[r2SCAN] YPdGe (F-43m, cubic), (1 1 0) face, thickness t = 11.4 Å: WF = 3.49 eV
[PET-OMAD-S (machine-learned potential)] rutile GeO2 (P42/mnm), (101) surface, 12.1 Å film: γ_surf = 1.62 J/m2
[PBEsol] γ-AlH₃, (0 1 0) face, thickness t = 3.7 Å: γ_surf = 0.51 J/m2
[PET-MAD-S 1.6 (machine-learned potential)] BaSr₄Al₉ (R-3m, rhombohedral): Hill shear modulus = 33.37 GPa, Hill Young's modulus E_H = 79.74 GPa, single-crystal elastic constant C11 = 87.40 GPa, single-crystal elastic constant C12 = 19.87 GPa, single-crystal elastic constant C13 = 22.86 GPa, single-crystal elastic constant C33 = 85.76 GPa
[PBEsol] Ta₂GaC MAX phase (P6₃/mmc, hexagonal): mean atomic volume = 14.0 Å3/atom
[r2SCAN] SnO2 (P3221), (0001) surface, 10.6 Å film: electron affinity (EA) = 5.62 eV; vs experiment: SnO2 (P42/mnm): electron affinity 4.8 eV
[PBEsol] BiTaSe₄, 2D form: lattice parameter along the a axis = 3.573 Å, unit cell dimension b = 6.764 Å, mean nearest-neighbour distance = 2.627 Å, z_max − z_min of the atomic positions = 3.450 Å, mean Bi–neighbor distance (6 nearest neighbors) = 2.921 Å
[MACE-MPA-0 (machine-learned potential)] WMoSTe₃ (P3m1, trigonal), Bi at the Mo position, on 1 of 4 sublattice sites (remark: doubtful: it includes the strain energy of another functional's geometry): substitutional energy = 3.14 eV